Simulation summary

- Ge1 O4 Sn1(001) slab [#47], film 9.8 angstroms in thickness: SCAN (remark: doubtful: it includes the strain energy of another functional's geometry) γ_surf 1.31 J/m2
- TiCoSi4 [R-3m]: SevenNet-l3i5 (machine-learned potential) volume 14.7 Å³/atom
- Ba3 Cr2 S6 [#167], N substitutional on S, 1/24 substitution: hybrid DFT (HSE06) (remark: not the ground state) theoretical largest eigenvalue gap in the neighborhood of the Fermi level 1.777 eV, theoretical E_gap (HOMO-LUMO) 1.777 eV, cell spin magnetic moment 23 μB, max. atomic spin moment m_s 3.640 μB
- Al1 As1 Ga1 Sb1 [#25], neutral Ga vacancy (site 1 of 3), 24 atoms per supercell: DFT (PBEsol) density of states N(E) averaged over approximately E_F ± 0.4 eV 0.429 states/eV per atom
- Al3 Pd2 Sc3 Si1 [#157], neutral Sc vacancy, 54 atoms per supercell, pure elements as reference: hybrid DFT (HSE06) (remark: doubtful: it includes the strain energy of another functional's geometry) E_f 3.00 eV
- Fe6 Ni2 Pt1 [#12]: PBEsol+DMFT maximum long-time d-shell magnetic moment in the paramagnetic phase 1.864 μB, maximum instantaneous local moment of a d shell 2.423 μB, ratio of the quasiparticle effective mass to the band mass 3.911
- Al2 B2 Ca1 O7 [#155], In substitutional on Al, 1/8 substitution: DFT (r2SCAN) substitution energy E_sub 4.74 eV
- Co4 Fe1(10-11) slab [#164], film 8.5 angstroms in thickness: DFT (PBEsol) work function 4.74 eV
- La5 Ni1 Te2(100) slab [#55], film 4.0 angstroms in thickness: hybrid DFT (HSE06) theoretical bandgap 0.00 eV
- Ta2Fe3Co [R-3m], neutral O interstitial, 24-atom cell: BEEF-vdW density of states N(E) averaged over approximately E_F ± 0.4 eV 1.202 states/eV per atom, near-E_F spin polarization -19.58 %, cell spin magnetic moment 18.55 μB, max. atomic spin moment m_s 1.775 μB
- In2Al2N3P [Pm], neutral Al vacancy (next to 3 N and 1 P), 32-atom cell: HSE12s density of states N(E) averaged over approximately E_F ± 0.4 eV 0.196 states/eV per atom
- Hf1 Sn1 Zr1(10-10) slab [#189], film 20.0 angstroms in thickness: hybrid DFT (HSE06) (remark: doubtful: it includes the strain energy of another functional's geometry) γ_surf 1.97 J/m2